According to hybrid DFT (HSE06), MgMnGaO4 in P4122 has a calculated electronic band gap of 2.97 eV.

At the hybrid DFT (HSE06) level, K2Li2PuS4 in C2/m shows a calculated electronic band gap of 2.08 eV.

At the r2SCAN+U level, NaAg2CuCl6 in P1 shows a calculated electronic band gap of 0.17 eV.

At the hybrid DFT (HSE06) level, BiCuIrO5 in Cc shows a calculated electronic band gap of 0.87 eV.

According to hybrid DFT (HSE06), Sr5Cr5O14 in R-3m has a calculated electronic band gap of 0.00 eV.

According to hybrid DFT (HSE06), LiInSnSe4 in I-4 has a calculated electronic band gap of 2.30 eV.

At the hybrid DFT (HSE06) level, SrB2Se6 in Cmc21 shows a calculated electronic band gap of 2.68 eV.

At the hybrid DFT (HSE06) level, RbPtUTe3 in Cmcm shows a calculated electronic band gap of 0.00 eV.

At the hybrid DFT (HSE06) level, BiKrF7 in P21/c shows a calculated electronic band gap of 4.74 eV.

According to hybrid DFT (HSE06), SrCrO3 in P21/m has a calculated electronic band gap of 1.93 eV.

At the hybrid DFT (HSE06) level, RbMg2Cl5 in Cmcm shows a calculated electronic band gap of 6.10 eV.

At the hybrid DFT (HSE06) level, Na2SrCaF8 in Imm2 shows a calculated electronic band gap of 0.00 eV.

According to DFT (r2SCAN), ScTiAl4 in F-43m has a calculated electronic band gap of 0.00 eV.

At the DFT (r2SCAN) level, Ta2RuRh in I4/mmm shows a calculated electronic band gap of 0.00 eV.

At the DFT (r2SCAN) level, BaAu3GaAl in Cmcm shows a calculated electronic band gap of 0.00 eV.

According to hybrid DFT (HSE06), C16H10BrFO in P-1 has a calculated electronic band gap of 3.01 eV.